Calculated properties

1. CsInBr<sub>4</sub> (cesium indium bromide) (space group Ama2): r2SCAN+rVV10 heat of formation -1.39 eV/atom
2. intermetallic U<sub>2</sub>Mo (space group Fmmm): r2SCAN heat of formation 0.09 eV/atom
3. CsAgO<sub>2</sub> (cesium silver oxide) (space group Cmcm): r2SCAN+rVV10 density 4.88 g/cc, E<sub>compound</sub> − E<sub>competing</sub> phases -12 meV/atom, cohesive energy 3.20 eV/atom
4. Nd<sub>2</sub>AlO<sub>3</sub>N (space group I4mm): PBE heat of formation -2.69 eV/atom